Computed values

Task: estimate the r2SCAN result for Co₆Fe (space group #12).
Answer: bulk resistivity times mean free path, ρ0λ 6.3 10⁻¹⁶ Ω m², resistivity–mean free path product along the most favorable axis 6.0 10⁻¹⁶ Ω m², ρλ figure of merit along the least favorable axis 6.5 10⁻¹⁶ Ω m² and signed spin polarisation of the current (majority +, minority −) 59 %

Task: estimate the r2SCAN result for KLaSe2 (space group R-3m).
Answer: r2SCAN Boltzmann-transport lattice thermal conductivity κl along the best-conducting direction at 300 K 5.17 W/m-K